{"compound": "second transition state for In–O bond cleavage in the In₂O₃ cluster model In(OH)F(H₂O)-OIn(OH)₂(H₂O) by HF and H₃O⁺ in aqueous solution", "system": "3 further explicit waters, etchant at 1 mol/L, its parts already together, a path on which the metal first binds the new group; at this point: In-O breaks", "method": "ωB97M-V/SMD//B3LYP-D4", "WBI of the In–O bond to the leaving group": 0.07, "IAO partial charge of the central In [e]": 1.68, "leaving-oxygen IAO charge [e]": -0.90}
{"compound": "fourth transition state in the aqueous cleavage of the In-O bond of In(OH)2(H2O)-OZn(OH)(H2O)2 (a cluster model of an oxide of In, Ga, Zn or Sn, such as IGZO or ITO) by H2O2 (keeping its O-O bond)", "system": "3 further explicit waters, etchant at 1 mol/L, a path on which the metal first binds the new group; at this point: In-O breaks", "method": "ωB97M-V/SMD//B3LYP-D4", "WBI of the In–O bond to the leaving group": 0.06, "IAO partial charge of the central In [e]": 1.60, "leaving-oxygen IAO charge [e]": -0.84}
{"compound": "third transition state in the aqueous cleavage of the In-O bond of [In(OH)3-OSi(OH)3]⁻ (a cluster model of a silicate of In) by HCl", "system": "3 further explicit waters, etchant at 1 mol/L, its parts already together, a path on which the metal first binds the new group; at this point: In-O breaks", "method": "ωB97M-V/SMD//B3LYP-D4", "WBI of the In–O bond to the leaving group": 0.06, "IAO partial charge of the central In [e]": 1.45, "leaving-oxygen IAO charge [e]": -0.93}
{"compound": "intermediate species in In–O bond rupture via F⁻ attack on In(OH)F(H₂O)-OIn(OH)₂(H₂O) (a molecular model of In₂O₃) in aqueous medium", "system": "3 further explicit waters, etchant at 1 mol/L, a path on which the metal first binds the new group; at this point: with the bond whole and a new group other than water on the metal", "method": "ωB97M-V/SMD//B3LYP-D4", "WBI of the In–O bond to the leaving group": 0.35, "IAO partial charge of the central In [e]": 1.60, "leaving-oxygen IAO charge [e]": -0.91}
{"compound": "second TS in the aqueous In-O bond-breaking reaction between H₃PO₄ and the In(OH)₂(H₂O)-OIn(OH)₂(H₂O) cluster model of In₂O₃", "system": "3 further explicit waters, etchant at 1 mol/L, a path on which the metal first binds the new group; at this point: H transfer", "method": "ωB97M-V/SMD//B3LYP-D4", "WBI of the In–O bond to the leaving group": 0.37, "IAO partial charge of the central In [e]": 1.60, "leaving-oxygen IAO charge [e]": -0.90}
{"compound": "third transition state in the aqueous cleavage of the In-O bond of In(OH)2(H2O)-OSi(OH)3 (a cluster model of a silicate of In) by HF", "system": "3 further explicit waters, etchant at 1 mol/L, a path on which the metal first binds the new group; at this point: In-O breaks", "method": "ωB97M-V/SMD//B3LYP-D4", "WBI of the In–O bond to the leaving group": 0.07, "IAO partial charge of the central In [e]": 1.63, "leaving-oxygen IAO charge [e]": -0.90}
{"compound": "first transition state in the aqueous cleavage of the In-O bond of [In(OH)3-OSi(OH)3]⁻ (a cluster model of a silicate of In) by HF with H3O⁺", "system": "3 further explicit waters, etchant at 1 mol/L, its parts already together, a path on which the metal first binds the new group; at this point: In-F forms", "method": "ωB97M-V/SMD//B3LYP-D4", "WBI of the In–O bond to the leaving group": 0.53, "IAO partial charge of the central In [e]": 1.60, "leaving-oxygen IAO charge [e]": -1.07, "WBI(In–F, forming)": 0.10}
{"compound": "aqueous [In(OH)3-OSi(OH)3]⁻", "system": "before reaction begins at the bond denoted by the dash", "method": "ωB97M-V/SMD//B3LYP-D4", "remark": "continuum solvation is poor at so high a charge", "WBI of the In–O bond to the leaving group": 0.47, "IAO partial charge of the central In [e]": 1.62, "leaving-oxygen IAO charge [e]": -1.09, "energy of the highest occupied molecular orbital [eV]": -10.406, "LUMO eigenvalue (state may have diffuse character) [eV]": 0.214}